Computed values

Crystal, Symmetry, Theory, Mean Hf-site bond distance (CN = 4) [angstrom]
HfSiO4, C2, PBE, 1.948